formula	symmetry	system	functional	result
MgCdCl4	C2/m	sheet, 2 layers	hybrid DFT (HSE06)	E_vac − E_VBM 8.85 eV
Al2CuCo	P4/mmm, No. 123	-	PET-OMat-S (machine-learned potential)	G_H 66.28 GPa; Hill-averaged Young's modulus 171.8 GPa; second-order elastic constant C11 192.6 GPa; second-order elastic constant C12 115.9 GPa; second-order elastic constant C13 120.9 GPa; second-order elastic constant C33 164.1 GPa
ordered Zr0.5Ti0.5O2	P2/c, No. 13	(0 0 1) slab, 5.1 Å film	WC	conduction band minimum below the vacuum level 3.05 eV
SnSi2C3	P3m1, No. 156	-	DFT (PBE)	unit cell dimension a 3.264 angstrom; c 8.051 angstrom
PtNa2C2	P-3m1, No. 164	(11-20) slab, 4.5 Å film	DFT (r2SCAN)	calculated band-gap energy 0.95 eV
ordered BeSe0.5S0.5	P-4m2, No. 115	-	DFT (LDA)	atomic volume 15.1 Å³ per atom
monoclinic In2Ge2O7	-	(1 1 0) slab, 5.2 Å film	HSE06@PBE	E_vac − E_VBM 8.84 eV
4H-Ge	-	(0001) slab, 13.2 Å film, hydrogen-capped	DFT (r2SCAN)	E_vac − E_VBM 4.49 eV